DFT results

* tetragonal MgZn₂SSe₂ [I-4m2, no. 119], +3% biaxial strain in the (100) plane: N12-SX theoretical Eg 2.81 eV